splitting of surface-bound CHNH₂ into surface-bound CHNH and one hydrogen adatom on the molybdenum/silicon-terminated (110) face of tetragonal MoSi₂ / optB88-vdW//rev-vdW-DF2 (remark: the same calculation in rev-vdW-DF2 missed its lab check) / forward activation barrier from the adsorbed reactant 0.98 eV
amorphous SiO2 with 4.1 OH per nm², HfCl4 adsorbed on a full inhibitor layer of butanoic acid (bound by nPrCOOH + OH* → C4H7O2* + H2O; 3.4 per nm²), less one molecule per cell,, 1.45 nm² cell / optB88-vdW//r2SCAN+rVV10 (remark: not checked against measurements; one patch of a glass that a learned potential made; the slab has a lower form) / energy change on adsorption of the intact molecule (negative if bound) -1.78 eV